DFT results

reaction Ru(acac)3* + H* → Ru(acac)2* + Hacac* on Ru(10-15), Hacac: acetylacetone (enol), acac: acetylacetonate by r²SCAN+rVV10//rev-vdW-DF2 (remark: the same calculation in rev-vdW-DF2 missed its lab check; a lower path, on which other bonds change too, may exist; the barrier may be far too high, as the path may not begin at the reactant's lowest pose; only an estimate, as no saddle converged) -> activation barrier from the separately adsorbed reactants 1.93 eV